Computed values

According to r2SCAN meta-GGA, Li2AlO(BO3) (P21/c) has a Li phonon band center of 416 1/cm, an Al phonon band center of 485 1/cm, a B phonon band center of 902 1/cm and an O phonon band center of 506 1/cm.
According to r2SCAN meta-GGA, Cu7Ag intermetallic (Fm-3m) has a Cu phonon band center of 158 1/cm and an Ag phonon band center of 157 1/cm.
According to r2SCAN meta-GGA, Ti2GeSi3 (C222_1) has a Ti phonon band center of 270 1/cm, a Ge phonon band center of 173 1/cm and a Si phonon band center of 272 1/cm.
According to r2SCAN+U, the magnesium nickel cobalt fluoride MgNiCoF6 (P-31c) has a Mg phonon band center of 352 1/cm, a Ni phonon band center of 224 1/cm, a Co phonon band center of 223 1/cm and a F phonon band center of 313 1/cm.
According to r2SCAN+rVV10, tetragonal bismuth(III) oxyiodide (P4/nmm) has a Bi phonon band center of 91 1/cm, an O phonon band center of 352 1/cm and an I phonon band center of 79 1/cm.
According to r2SCAN meta-GGA, Na4Al3Si3O12 (P-43n) has a DOS-weighted average phonon frequency ωav of 455 1/cm, a Debye temperature from the mean phonon frequency of 874 K, a maximum phonon gap of 194 1/cm, a vibrational energy at 0 K of 84.7 meV/atom and a cv at 298 K of 0.827 kJ/(kg K).
According to r2SCAN+rVV10, defect chalcopyrite zinc indium telluride has a Zn phonon band center of 134 1/cm, an In phonon band center of 117 1/cm and a Te phonon band center of 104 1/cm.
At the r2SCAN meta-GGA level, cesium peroxydisulfate (Cs2S2O8) (P2_1/c) shows a Cs phonon band center of 57 1/cm, a S phonon band center of 658 1/cm and an O phonon band center of 484 1/cm.
At the r2SCAN meta-GGA level, Zn2GeF8 (C2/m) shows a Zn phonon band center of 178 1/cm, a Ge phonon band center of 314 1/cm and a F phonon band center of 326 1/cm.
According to r2SCAN meta-GGA, scandium tungstate (Sc2W3O12) (Pbcn) has a Sc phonon band center of 280 1/cm, a W phonon band center of 204 1/cm and an O phonon band center of 446 1/cm.
According to r2SCAN+rVV10, Rb2Hg3Se4 (Ibam) has a Rb phonon band center of 63 1/cm, a Hg phonon band center of 64 1/cm and a Se phonon band center of 123 1/cm.
At the r2SCAN+U level, CoMnSeO6 (C2/c) shows a Co phonon band center of 366 1/cm, a Mn phonon band center of 243 1/cm, a Se phonon band center of 318 1/cm and an O phonon band center of 504 1/cm.
According to r2SCAN+rVV10, CdInPSe (R3m) has a Cd phonon band center of 100 1/cm, an In phonon band center of 120 1/cm, a P phonon band center of 287 1/cm and a Se phonon band center of 151 1/cm.
At the r2SCAN meta-GGA level, the copper scandium zirconium sulfide CuScZrS4 (Imma) shows a Cu phonon band center of 120 1/cm, a Sc phonon band center of 213 1/cm, a Zr phonon band center of 153 1/cm and a S phonon band center of 252 1/cm.
At the r2SCAN meta-GGA level, cesium dihydrogen phosphite (CsH2PO3) (P2_1/c) shows a Cs phonon band center of 58 1/cm, a H phonon band center of 1518 1/cm, a P phonon band center of 562 1/cm and an O phonon band center of 447 1/cm.
At the r2SCAN meta-GGA level, the calcium bismuth scandium oxide Ca2BiScO6 (P2_1/c) shows a Ca phonon band center of 208 1/cm, a Bi phonon band center of 165 1/cm, a Sc phonon band center of 281 1/cm and an O phonon band center of 389 1/cm.
According to r2SCAN+U, CaMnTeO6 (P312) has a Ca phonon band center of 201 1/cm, a Mn phonon band center of 353 1/cm, a Te phonon band center of 253 1/cm and an O phonon band center of 476 1/cm.
At the r2SCAN+rVV10 level, C14H16N14Zn (C2/m) shows a Zn phonon band center of 154 1/cm, a C phonon band center of 862 1/cm, a N phonon band center of 711 1/cm and a H phonon band center of 1674 1/cm.
According to r2SCAN+U, the calcium manganese tin oxide CaMn2SnO6 (R3) has a Ca phonon band center of 229 1/cm, a Mn phonon band center of 266 1/cm, a Sn phonon band center of 205 1/cm and an O phonon band center of 424 1/cm.
At the r2SCAN meta-GGA level, Y2CuZnAs2O2 (P-4m2) shows an Y phonon band center of 171 1/cm, a Cu phonon band center of 117 1/cm, a Zn phonon band center of 141 1/cm, an As phonon band center of 150 1/cm and an O phonon band center of 433 1/cm.
According to r2SCAN meta-GGA, NdBi2O4Cl (P4/mmm) has a Nd phonon band center of 142 1/cm, a Bi phonon band center of 111 1/cm, an O phonon band center of 384 1/cm and a Cl phonon band center of 108 1/cm.
According to r2SCAN meta-GGA, the tin tantalum oxide SnTaO3 (C2) has a DOS-weighted average phonon frequency ωav of 330 1/cm, a Debye temperature from the mean phonon frequency of 632 K, a maximum phonon gap of 50 1/cm, a vibrational energy at 0 K of 61.3 meV/atom and a cv at 298 K of 0.280 kJ/(kg K).
According to r2SCAN meta-GGA, the zinc iridium tantalum oxide ZnIrTaO6 (P4_2nm) has a Zn phonon band center of 171 1/cm, an Ir phonon band center of 204 1/cm, a Ta phonon band center of 152 1/cm and an O phonon band center of 457 1/cm.
At the r2SCAN+rVV10 level, pilsenite (Bi4Te3) shows a DOS-weighted average phonon frequency ωav of 79 1/cm, a Debye temperature from the mean phonon frequency of 151 K, a maximum phonon gap of 0 1/cm, a vibrational energy at 0 K of 14.7 meV/atom and a cv at 298 K of 0.141 kJ/(kg K).
At the r2SCAN+U+rVV10 level, Rb2WCl6 (C2/m) shows a Rb phonon band center of 63 1/cm, a W phonon band center of 132 1/cm and a Cl phonon band center of 170 1/cm.
At the r2SCAN+U level, BaNi3V2O8(OH)2 (R-3m) shows a Ba phonon band center of 65 1/cm, a Ni phonon band center of 224 1/cm, a V phonon band center of 414 1/cm, an O phonon band center of 440 1/cm and a H phonon band center of 1665 1/cm.
According to r2SCAN+rVV10, BiGeTe3 (C2/m) has a DOS-weighted average phonon frequency ωav of 86 1/cm, a Debye temperature from the mean phonon frequency of 166 K, a maximum phonon gap of 7 1/cm, a vibrational energy at 0 K of 16.1 meV/atom and a cv at 298 K of 0.185 kJ/(kg K).
At the r2SCAN meta-GGA level, orthorhombic scandium(III) molybdate shows a Sc phonon band center of 271 1/cm, a Mo phonon band center of 304 1/cm and an O phonon band center of 424 1/cm.
At the r2SCAN+rVV10 level, C4H2KN3O (P21/c) shows a K phonon band center of 125 1/cm, a C phonon band center of 856 1/cm, an O phonon band center of 487 1/cm, a N phonon band center of 563 1/cm and a H phonon band center of 1709 1/cm.
According to r2SCAN meta-GGA, the lutetium nickel silicide Lu3Ni6Si2 (Im-3m) has a Lu phonon band center of 108 1/cm, a Ni phonon band center of 189 1/cm and a Si phonon band center of 295 1/cm.
According to r2SCAN+rVV10, boroethane (B2H6) (P2_1/c) has a B phonon band center of 565 1/cm and a H phonon band center of 1375 1/cm.
At the r2SCAN meta-GGA level, CaCu3Ga2Sb2O12 (Pn-3) shows a Ca phonon band center of 187 1/cm, a Cu phonon band center of 217 1/cm, a Ga phonon band center of 228 1/cm, a Sb phonon band center of 245 1/cm and an O phonon band center of 460 1/cm.